Compound & System & Method & Remark & Nuclear quadrupole coupling constant C_Q of ¹⁷O [MHz] & Quadrupole asymmetry parameter η \\
\hline
InGaZnO$_4$ in a low-density amorphous state at 5.53 g/cm³ & O atom (bonded to 2 In and 2 Zn; 2.71 Å from the defect) at an O vacancy holding one H (charge +1; as H on metal; the missing O was bonded to 3 In and 1 Zn; nearest metals In at 1.8 Å, In at 2.5 Å, In at 2.8 Å, In at 2.9 Å and Zn at 3.0 Å) & r²SCAN & such values missed their lab check; a learned potential made the glass & -1.43 & 0.65 \\